Compound	Case	Method	Remark	Total electron-impact ionization cross section at 200 eV [Å²]	Total electron-impact ionization cross section at 500 eV [Å²]	Total electron-impact ionization cross section at 1000 eV [Å²]
gaseous CHF2Cl	name: chlorodifluoromethane	binary-encounter-Bethe (BEB) theory on G0W0 levels//ωB97X-D3(BJ)	not checked against measurements	6.32	3.97	2.47
gaseous NiOF	name: fluorooxonickel	binary-encounter-Bethe (BEB) theory on G0W0 levels//ωB97X-D3(BJ)	not checked against measurements	5.79	4.05	2.66
gaseous GaF2(OH)	name: difluoro(hydroxo)gallium	binary-encounter-Bethe (BEB) theory on G0W0 levels//ωB97X-D3(BJ)	not checked against measurements	6.48	4.42	2.89
gaseous TaF5(CO)	name: carbonylpentafluorotantalum	binary-encounter-Bethe (BEB) theory on G0W0 levels//ωB97X-D3(BJ)	not checked against measurements	11.1	7.38	4.70
gaseous c-C4F8O	name: octafluorotetrahydrofuran	binary-encounter-Bethe (BEB) theory on G0W0 levels//ωB97X-D3(BJ)	not checked against measurements	14.7	9.85	6.31
gaseous TeOF4	name: tetrafluorooxotellurium	binary-encounter-Bethe (BEB) theory on G0W0 levels//ωB97X-D3(BJ)	not checked against measurements	8.46	5.55	3.53
gaseous [InCl3]2	name: indium trichloride dimer	binary-encounter-Bethe (BEB) theory on G0W0 levels//ωB97X-D3(BJ)	not checked against measurements	20.5	12.3	7.49